Computed values

r²SCAN run on FePt2Ni (P4/mmm) finished: net magnetization = 1.20 μB per atom
PBE run on CoFe6Pd (Amm2) finished: net magnetization = 2.21 μB per atom
PBE+U run on CuF6MnRb2 (Fm-3m) finished: net magnetization = 0.40 μB per atom
PBE run on Fe7Pd (Cmmm), +2% [100] uniaxial strain, lateral dimensions fixed finished: net magnetization = 2.20 μB per atom
LAK run on Fe2MnNi9 (Cmmm), biaxially strained by +1.5% in the (100) plane finished: net magnetization = 1.38 μB per atom
vdW-DF-cx run on Pt2Se6V, nanosheet finished: net magnetization = 0.13 μB per atom
LDA run on B2FeNi (Amm2), -1.2% [010] uniaxial strain finished: net magnetization = 0.10 μB per atom
PBEsol run on FeNiRu2 (C2/m), biaxially strained by +1.2% in the (001) plane finished: net magnetization = 0.54 μB per atom
PBEsol run on LaMn2Li3 (P6/mmm) finished: net magnetization = 0.00 μB per atom
PBE run on CoMnNi6 (C2/m) finished: net magnetization = 1.09 μB per atom
vdW-DF-cx run on Fe2BiCl, sheet finished: net magnetization = 1.27 μB per atom
PBE run on FeGeIrV (F-43m) (remark: not the ground state) finished: net magnetization = 0.48 μB per atom